DFT results

[r2SCAN+D4] beta-arsenic telluride (R-3m): density-of-states mass of the electrons = 0.28 mₑ, electrons' least distance to the next band, among the states near their edge = 0.30 eV, electron mass in the lightest direction = 0.07 mₑ, electron mass in the heaviest direction = 0.15 mₑ, electrons' distance to the next band at their edge = 0.46 eV, density-of-states mass of the holes = 1.14 mₑ; vs experimental value: As2Te3 (C2/m): electron mass 0.36 m_e (300 K)
[r2SCAN+rVV10] trigonal AsTeI (P3m1): density-of-states mass of the electrons = 1.21 mₑ, electron mass in the lightest direction = 0.47 mₑ, electron mass in the heaviest direction = 0.75 mₑ, electrons' distance to the next band at their edge = 0.36 eV, density-of-states mass of the holes = 3.14 mₑ, hole mass in the lightest direction = 0.50 mₑ
[r2SCAN+D4] β-zirconium nitride chloride: density-of-states mass of the electrons = 2.92 mₑ, electrons' least distance to the next band, among the states near their edge = 1.10 eV, electron mass in the lightest direction = 0.54 mₑ, electrons' distance to the next band at their edge = 1.14 eV, density-of-states mass of the holes = 1.12 mₑ, holes' least distance to the next band, among the states near their edge = 1.45 eV
[r2SCAN+D4] hexagonal W2Se3S (P-6m2): density-of-states mass of the electrons = 2.78 mₑ, electrons' least distance to the next band, among the states near their edge = 0.00 eV, electron mass in the lightest direction = 0.56 mₑ, electron mass in the heaviest direction = 20.09 mₑ, electrons' distance to the next band at their edge = 0.39 eV, density-of-states mass of the holes = 1.30 mₑ
[DFT (r2SCAN)] trigonal BeAlWN3 (P3m1): density-of-states mass of the electrons = 2.38 mₑ, electron mass in the lightest direction = 0.35 mₑ, electrons' distance to the next band at their edge = 2.99 eV, density-of-states mass of the holes = 0.57 mₑ, hole mass in the lightest direction = 0.50 mₑ, hole mass in the heaviest direction = 0.78 mₑ
[r2SCAN+D4] 1T-platinum disulfide: density-of-states mass of the electrons = 1.22 mₑ, electrons' least distance to the next band, among the states near their edge = 0.90 eV, electron mass in the lightest direction = 0.35 mₑ, electron mass in the heaviest direction = 0.39 mₑ, electrons' distance to the next band at their edge = 1.04 eV, density-of-states mass of the holes = 3.11 mₑ
[DFT (r2SCAN)] montroydite (mercuric oxide): density-of-states mass of the electrons = 2.61 mₑ, electron mass in the lightest direction = 0.59 mₑ, electron mass in the heaviest direction = 3.67 mₑ, electrons' distance to the next band at their edge = 1.72 eV, density-of-states mass of the holes = 4.76 mₑ, hole mass in the lightest direction = 0.78 mₑ
[r2SCAN+D4] CuHgSeCl (Pmc21): density-of-states mass of the electrons = 0.37 mₑ, electrons' least distance to the next band, among the states near their edge = 0.45 eV, electron mass in the lightest direction = 0.31 mₑ, electron mass in the heaviest direction = 0.62 mₑ, electrons' distance to the next band at their edge = 0.54 eV, density-of-states mass of the holes = 1.94 mₑ
[DFT (r2SCAN)] tetragonal AgCuGa2Se4 (I-4): density-of-states mass of the electrons = 0.09 mₑ, electron mass in the lightest direction = 0.09 mₑ, electron mass in the heaviest direction = 0.10 mₑ, electrons' distance to the next band at their edge = 1.90 eV, density-of-states mass of the holes = 0.84 mₑ, hole mass in the lightest direction = 0.48 mₑ
[r2SCAN+rVV10] rhombohedral NiSnS2Br2 (R-3m): density-of-states mass of the electrons = 1.48 mₑ, electron mass in the lightest direction = 0.39 mₑ, electron mass in the heaviest direction = 7.49 mₑ, electrons' distance to the next band at their edge = 0.74 eV, density-of-states mass of the holes = 2.80 mₑ, hole mass in the lightest direction = 1.32 mₑ
[DFT (r2SCAN)] trigonal AgMgInCl6 (P312): density-of-states mass of the electrons = 0.58 mₑ, electron mass in the lightest direction = 0.61 mₑ, electron mass in the heaviest direction = 0.62 mₑ, electrons' distance to the next band at their edge = 2.14 eV, density-of-states mass of the holes in r2SCAN = 10.76 mₑ, hole mass in the lightest direction = 2.37 mₑ
[r2SCAN+rVV10] monoclinic AgGaTeSe (Cc): density-of-states mass of the electrons = 0.09 mₑ, electron mass in the lightest direction = 0.09 mₑ, electron mass in the heaviest direction = 0.11 mₑ, electrons' distance to the next band at their edge = 1.56 eV, density-of-states mass of the holes = 0.45 mₑ, hole mass in the lightest direction = 0.20 mₑ